Calculated properties

r²SCAN run on wurtzite gallium nitride (No. 186), N-site S next to interstitial F, net charge 0 e finished: net Bader charge of one gallium atom located 3.3 Å from the centre of the defect = 1.53 e, net Bader charge of one nitrogen atom located 3.6 Å from the centre of the defect = -1.61 e, mean QTAIM charge q(N) of 2 atoms 4.1 Å from the centre of the defect = -1.60 e
r²SCAN run on zinc blende gallium arsenide, Ga-site B next to As-site O, net charge -1 e finished: net Bader charge of one gallium atom located 5.6 Å from the centre of the defect = 0.65 e, net Bader charge of one gallium atom located 6.0 Å from the centre of the defect = 0.65 e
r²SCAN run on InGaZnO4 (P2/m), W on In's site next to interstitial O, Ga and Zn ordered in rows, charge +3, on the In site with 6 O at 2.17 to 2.23 Å and the O site with 1 Ga at 1.94 Å and 3 In at 2.21 to 2.23 Å finished: net Bader charge of one gallium atom located 3.3 Å from the centre of the defect = 1.95 e, net Bader charge of one indium atom located 3.4 Å from the centre of the defect = 1.95 e, net Bader charge of one oxygen atom located 4.1 Å from the centre of the defect = -1.28 e, net Bader charge of one oxygen atom located 5.9 Å from the centre of the defect = -1.29 e, net Bader charge of one oxygen atom located 6.0 Å from the centre of the defect = -1.30 e
r²SCAN run on beta-Ga2O3 (C2/m), C on O's site next to interstitial Ga, charge +1, on the Ga site with 4 O at 1.84 to 1.87 Å and the O site with 3 Ga at 1.84 to 1.94 Å, atom: Ga with 1 C at 1.82 Å, 3 O at 1.87 to 1.94 Å and 1 Ga at 2.52 Å, part of the defect finished: Ga Bader charge q (ground state) = 1.54 e